H$_{2}$O$_{2}$* → 2 OH* reaction on the (111) facet of Ir carrying 1.9 EtCp ligands per nm², 1.61 nm² cell by r2SCAN+rVV10//rev-vdW-DF2 (remark: the same calculation in rev-vdW-DF2 missed its lab check on clean surfaces' barriers) -> E$_{a}$ from the adsorbed reactant 0.06 eV, reverse activation barrier from the separately adsorbed products 2.69 eV
dissociation of adsorbed CH$_{3}$C(CH$_{3}$)NCHCH into adsorbed CH$_{3}$CCH$_{3}$ and CHCHN on the Al-terminated NiAl(100) surface by optB88-vdW//rev-vdW-DF2 (remark: the same calculation in rev-vdW-DF2 missed its lab check) -> E$_{a}$ from the adsorbed reactant 0.75 eV
conversion of adsorbed Rh(acac)3 into adsorbed Rh(CH$_{3}$C(O)CHC(CH$_{2}$)O)(acac)2 plus adsorbed H on Rh(211) covered beforehand with 5.6 O per nm², 1.78 nm² cell, acac: acetylacetonate by optB88-vdW//rev-vdW-DF2 (remark: the same calculation in rev-vdW-DF2 missed its lab check on clean surfaces' barriers) -> E$_{a}$ from the adsorbed reactant 0.64 eV, coverage-induced shift of the transition-state energy from its clean-surface value, both relative to the gas phase 1.17 eV
reaction Ru(CH3)Cp(CO)2* → RuCp(CO)2* + CH3* on Ru(0001) precovered with 7.5 NH per nm², 1.59 nm² cell by rev-vdW-DF2 (remark: this method missed its lab check on clean surfaces' barriers; the layer has a lower arrangement that the search missed) -> E$_{a}$ from the adsorbed reactant 1.02 eV, apparent activation energy relative to the gas-phase reactant -1.15 eV, coverage-induced shift of the transition-state energy from its clean-surface value, both relative to the gas phase 1.24 eV
the reaction COOH* → CO* + OH* on Si/Ti-terminated C54-TiSi2(131) (axes a < b < c) by rev-vdW-DF2 (remark: this method missed its lab check) -> E$_{a}$ from the adsorbed reactant 0.48 eV
NH(a) → H(a) + N(a) dissociation step on the Al-terminated Ni$_{2}$Al$_{3}$(10$\bar{1}$1) facet by RPBE//rev-vdW-DF2 -> E$_{a}$ from the adsorbed reactant 1.43 eV
Cu(cyclo-CCHCHCHCH)* → Cu* + cyclo-CCHCHCHCH* on Cu(111) by r2SCAN+rVV10//rev-vdW-DF2 (remark: the same calculation in rev-vdW-DF2 missed its lab check; an adsorbate's ring lies on the surface, and has nearly left its metal) -> E$_{a}$ from the adsorbed reactant 0.72 eV
the reaction NH3* → NH2* + H* on Mo(321) precovered with 1.2 PhEt per nm², 1.67 nm² cell, PhEt: ethylbenzene by optB88-vdW//rev-vdW-DF2 (remark: the same calculation in rev-vdW-DF2 missed its lab check on clean surfaces' barriers) -> E$_{a}$ from the adsorbed reactant 0.59 eV, reverse activation barrier from the separately adsorbed products 2.04 eV
I loss from SiI$_{2}$N(C(CH$_{3}$)(NCH(CH$_{3}$)$_{2}$))(CH(CH$_{3}$)$_{2}$)* to give SiIN(C(CH$_{3}$)(NCH(CH$_{3}$)$_{2}$))(CH(CH$_{3}$)$_{2}$)* + I* on CoSi$_{2}$(110) (Co/Si-terminated) by rev-vdW-DF2 (remark: this method missed its lab check; the saddle has no imaginary mode on a rigid slab) -> E$_{a}$ from the adsorbed reactant 0.19 eV
reaction HfCp(NH)* → Hf(Cp)* + NH* on Hf/N-terminated HfN(100) by RPBE//rev-vdW-DF2 -> E$_{a}$ from the adsorbed reactant 2.12 eV
reaction Al(CH3CH(CH2)CH3)Cl2* → AlCl2* + CH3CH(CH2)CH3* on Al-terminated D023-ZrAl3(110) by r2SCAN+rVV10//rev-vdW-DF2 (remark: the same calculation in rev-vdW-DF2 missed its lab check) -> E$_{a}$ from the adsorbed reactant 0.43 eV, apparent activation energy relative to the gas-phase reactant -1.76 eV
the reaction Mo(C6H6)2* → Mo(C6H6)* + C6H6* on Si-terminated tetragonal MoSi2(112) precovered with 15.7 Si per nm², 1.65 nm² cell by RPBE//rev-vdW-DF2 (remark: the search may have missed a lower arrangement of the layer; the layer is metastable; the path may rise further; only an estimate, as no saddle converged) -> E$_{a}$ from the adsorbed reactant 0.76 eV, apparent activation energy relative to the gas-phase reactant 0.69 eV
dissociation of adsorbed Si$_{3}$H$_{8}$ into adsorbed SiH$_{3}$SiHSiH$_{3}$ and adsorbed H on Ni-terminated δ-Ni$_{2}$Si(100), axes ordered b < a < c, at a CO precoverage of 5.7 nm⁻², 1.05 nm² cell by optB88-vdW//rev-vdW-DF2 (remark: the same calculation in rev-vdW-DF2 missed its lab check on clean surfaces' barriers; the layer rearranges into a higher form than its reference, and a lower one may exist; it may split as it lands) -> E$_{a}$ from the adsorbed reactant 0.41 eV